Computed values

Formula; Space group; System; Functional; Remark; Result
S3Se2Sn6Te; No. 123; in the Pb6S3Se2Te lattice; GGA-PBE; -; "mean distance to the closest neighbouring atom 3.018 Å; average Sn-site bond length (6 nearest neighbors) 3.092 Å"
Cr3Se4 (chromium selenide); -; freestanding sheet, uniaxial Δa/a_0 = +2% at fixed transverse dimensions, with a the shortest lattice vector; GGA-PBEsol; -; "mean distance to the closest neighbouring atom 2.498 Å; distance between the outermost atomic planes 8.928 Å; min. Se–1NN distance 2.435 Å; longest center-to-vertex distance in the Se coordination polyhedron 2.689 Å"
ordered Hf0.5Zr0.5Se5; -; freestanding sheet, in-plane ε_xx = ε_yy = -0.5%; LDA; -; "mean distance to the closest neighbouring atom 2.532 Å; distance between the outermost atomic planes 5.038 Å; min. Hf–1NN distance 2.670 Å; longest center-to-vertex distance in the Hf coordination polyhedron 2.701 Å"
CoNiO4; -; sheet, +2% uniaxial strain along a shortest lattice vector, other dimensions held; GGA-PBEsol; -; "mean distance to the closest neighbouring atom 1.857 Å; distance between the outermost atomic planes 1.830 Å; min. Ni–1NN distance 1.861 Å; longest center-to-vertex distance in the Ni coordination polyhedron 1.872 Å"
BrCdI; No. 129; in the PbIBr lattice; GGA-PBE; -; "mean distance to the closest neighbouring atom 3.318 Å; average Cd-site bond length (8 nearest neighbors) 3.339 Å"
thallium monoiodide; No. 221; in the CsI lattice; GGA-PBE; -; "mean distance to the closest neighbouring atom 4.044 Å; average Tl-site bond length (8 nearest neighbors) 4.044 Å"
Ga2TeSe; P3m1; +1.6% biaxial strain in the (0001) plane, other dimensions held; r2SCAN+D3(BJ); -; "mean distance to the closest neighbouring atom 2.508 Å; min. Ga–1NN distance 2.422 Å; longest center-to-vertex distance in the Ga coordination polyhedron 2.642 Å"
ordered In0.125Ga0.875Se0.875S0.125; No. 156; +0.75% shear, axes [1-100] and [0001]; r2SCAN+D3(BJ); -; "mean distance to the closest neighbouring atom 2.457 Å; min. S–1NN distance 2.385 Å; longest center-to-vertex distance in the S coordination polyhedron 2.385 Å"
wurtzite aluminium arsenide; -; +1.5% shear, axes [0001] and [11-20]; GGA-PBEsol; -; "mean distance to the closest neighbouring atom 2.454 Å; min. Al–1NN distance 2.454 Å; longest center-to-vertex distance in the Al coordination polyhedron 2.467 Å"
ordered Mg0.5Zn0.5O; No. 123; (001)-plane biaxial strain: +3%, cell clamped out of plane; GGA-PBEsol; -; "mean distance to the closest neighbouring atom 2.119 Å; min. Mg–1NN distance 2.119 Å; longest center-to-vertex distance in the Mg coordination polyhedron 2.188 Å"
S2Se2TaW; No. 156; (0001)-plane biaxial strain: +1.5%, cell clamped out of plane; PBE+D3(BJ); -; "mean distance to the closest neighbouring atom 2.502 Å; min. S–1NN distance 2.438 Å; longest center-to-vertex distance in the S coordination polyhedron 2.459 Å"
Ta3AlC2; P63/mmc; +2.4% biaxial strain in the (10-10) plane, other dimensions held; GGA-PBE; -; "mean distance to the closest neighbouring atom 2.331 Å; min. Al–1NN distance 2.944 Å; longest center-to-vertex distance in the Al coordination polyhedron 3.175 Å"
gallium monotelluride; -; freestanding sheet, in-plane ε_xx = ε_yy = +1.5%; GGA-PBE; -; "mean distance to the closest neighbouring atom 2.600 Å; distance between the outermost atomic planes 4.971 Å; min. Te–1NN distance 2.721 Å; longest center-to-vertex distance in the Te coordination polyhedron 2.721 Å"
ordered Ta0.5Nb1.5AsBi; No. 8; (010)-plane biaxial strain: -4.5%, cell clamped out of plane; GGA-PBEsol; -; "mean distance to the closest neighbouring atom 2.587 Å; min. Ta–1NN distance 2.508 Å; longest center-to-vertex distance in the Ta coordination polyhedron 2.797 Å"
Ba-Pt-Pd compound Ba2Pt5Pd5; No. 65; (001)-plane biaxial strain: -2.25%, cell clamped out of plane; GGA-PBEsol; -; "mean distance to the closest neighbouring atom 2.728 Å; min. Pd–1NN distance 2.664 Å; longest center-to-vertex distance in the Pd coordination polyhedron 2.681 Å"
ordered Cd0.5Zn0.5S0.75Se0.25; No. 156; in the Mg2Zn2S3Se lattice; GGA-PBE; -; "mean distance to the closest neighbouring atom 2.397 Å; average Cd-site bond length (4 nearest neighbors) 2.518 Å"
MgCdCo4O6; P3m1; +2.25% biaxial strain in the (0001) plane, other dimensions held; GGA-PBE; -; "mean distance to the closest neighbouring atom 2.008 Å; min. Cd–1NN distance 2.210 Å; longest center-to-vertex distance in the Cd coordination polyhedron 2.293 Å"
hafnium(IV) oxide; -; freestanding sheet; GGA-PBEsol; -; "mean distance to the closest neighbouring atom 2.086 Å; distance between the outermost atomic planes 1.919 Å; a-axis lattice constant 3.208 Å; average O-site bond length (3 nearest neighbors) 2.086 Å"
BiBr9Cs3Sb; No. 156; +3.38% shear, axes [11-20] and [1-100]; GGA-PBEsol; -; "mean distance to the closest neighbouring atom 2.997 Å; min. Sb–1NN distance 2.652 Å; longest center-to-vertex distance in the Sb coordination polyhedron 2.930 Å"
L12 GaPt3; -; in the Pt3Al lattice; GGA-PBEsol; -; "mean distance to the closest neighbouring atom 2.738 Å; average Ga-site bond length (12 nearest neighbors) 2.738 Å"
ordered SnS0.5Se0.25Te0.25; -; freestanding sheet, in the Ge4S2SeTe lattice; GGA-PBEsol; -; "mean distance to the closest neighbouring atom 2.691 Å; distance between the outermost atomic planes 3.446 Å; average distance from the Sn site to its first coordination shell 2.735 Å"
ZrNbN2 (zirconium niobium nitride); No. 187; in the TiNbN2 lattice; GGA-PBEsol; -; "mean distance to the closest neighbouring atom 2.136 Å; average Zr-site bond length (6 nearest neighbors) 2.183 Å"
ordered W0.25Mo0.75S0.25Se1.75; -; freestanding sheet, in-plane ε_xx = ε_yy = -2%; r²SCAN; -; "mean distance to the closest neighbouring atom 2.486 Å; distance between the outermost atomic planes 3.450 Å; min. Se–1NN distance 2.512 Å; longest center-to-vertex distance in the Se coordination polyhedron 2.530 Å"
CaPbZr2O6 (calcium lead zirconium oxide); No. 121; in the SrPbZr2O6 lattice; r²SCAN; -; "mean distance to the closest neighbouring atom 2.202 Å; average Ca-site bond length (8 nearest neighbors) 2.690 Å"
zirconium(IV) carbide; No. 216; in the SnC lattice; GGA-PBEsol; -; "mean distance to the closest neighbouring atom 2.179 Å; average Zr-site bond length (4 nearest neighbors) 2.179 Å"
K3NbO8 (potassium niobium oxide); No. 121; (110)-plane biaxial strain: +2%, cell clamped out of plane; GGA-PBEsol; -; "mean distance to the closest neighbouring atom 1.838 Å; min. O–1NN distance 1.488 Å; longest center-to-vertex distance in the O coordination polyhedron 1.489 Å"
ordered W0.5Mo0.5S0.5Te1.5; No. 156; (0001)-plane biaxial strain: +2.4%, cell clamped out of plane; rev-vdW-DF2; -; "mean distance to the closest neighbouring atom 2.653 Å; min. Mo–1NN distance 2.479 Å; longest center-to-vertex distance in the Mo coordination polyhedron 2.750 Å"
Y2NiSiO6; P4/mmm; on the lattice of La2NiSiO6; GGA-PBE; -; "mean distance to the closest neighbouring atom 1.989 Å; average Y-site bond length (12 nearest neighbors) 2.715 Å"
YLuO3 (yttrium lutetium oxide); No. 167; in the LaLuO3 lattice; GGA-PBEsol; doubtful; mean distance to the closest neighbouring atom 2.191 Å
AlAsGaN; No. 25; in the GaAlNP lattice; GGA-PBE; -; "mean distance to the closest neighbouring atom 2.073 Å; average As-site bond length (4 nearest neighbors) 2.350 Å"
TaVMo2O11 (tantalum vanadium molybdenum oxide); No. 160; in the TaNbMo2O11 lattice; PBE+D3(BJ); -; "mean distance to the closest neighbouring atom 1.784 Å; average V-site bond length (6 nearest neighbors) 1.900 Å"
Na2TaNbO6; R3; +0.75% shear strain between [1-100] and [0001]; GGA-PBEsol; -; "mean distance to the closest neighbouring atom 1.998 Å; min. Ta–1NN distance 1.913 Å; longest center-to-vertex distance in the Ta coordination polyhedron 2.095 Å"